4H-SiC, substitutional S on the Si site, 4H polytype, charge -1, spin 1/2, on the quasi-cubic site of Si, about Cs symmetry, nucleus: Si with 4 C at 1.88 to 1.89 Å, 3.47 Å from the atom with the most spin, mean of 2 alike; r2SCAN on HSE06 geometries (remark: rough, as it's sensitive to the k-mesh; the isotropic part lacks core polarization); isotropic HFCC of ²⁹Si: -11.9 MHz; anisotropic HF interaction constant b for ²⁹Si (defined by A∥ = a + 2b): -0.20 MHz